Calculated properties

When the reaction O-H* + O-Al(NMe2)2* → (O)2Al(NMe2)* + HNMe2 (later ligand exchange; following O-H* + Al(NMe2)3 → O-Al(NMe2)2* + HNMe2; the grafted Al is bonded to one O and one OH of the surface) on amorphous SiO2 with 4.1 OH per nm² (1.45 nm² cell) is calculated with HSE06-D3(BJ)//r2SCAN+rVV10 (remark: may be largely strain; one patch of a glass that a learned potential made), the calculated post-reaction bandgap of the thin slab with surface states included and any volatile product desorbed is 6.60 eV, the highest occupied level of the slab relative to the vacuum level after the reaction and removal of any gaseous product is -8.02 eV and the energy of the slab's lowest unoccupied state relative to the vacuum level after reaction and removal of any gas-phase product is -1.42 eV. We ran HSE06-D3(BJ)//r2SCAN+rVV10 on the reaction N-H* + SnMe(NMe2)3 → N-SnMe(NMe2)2* + HNMe2 (first ligand exchange) on (0001)-oriented beta-Si3N4 with surface concentrations of 6.0 NH2/nm2 and 6.0 NH/nm2 (simulation cell of area 1.50 nm²) and found that its calculated thin-slab band gap including surface states before the reaction is 4.14 eV, its ε_HOMO of the starting slab relative to the vacuum level is -4.86 eV, its slab ε_LUMO referenced to the vacuum level (before reaction) is -0.73 eV, its calculated E_LUMO − E_HOMO of the thin slab in the TS configuration (surface states counted) is 3.96 eV, its calculated post-reaction bandgap of the thin slab with surface states included and any volatile product desorbed is 4.06 eV and its highest occupied level of the slab relative to the vacuum level after the reaction and removal of any gaseous product is -4.93 eV.